At the PET-MAD-S 1.6 (machine-learned potential) level, MgLa4HgSe8 in I-4 shows a lowest q = 0 optical phonon frequency ν_opt (minus sign if imaginary) of -82.89 cm^-1.
According to DFT (PBEsol), GaAs in P6_3/mmc (at the lattice parameters of AlAs) has a lowest q = 0 optical phonon frequency ν_opt (minus sign if imaginary) of 101.1 cm^-1.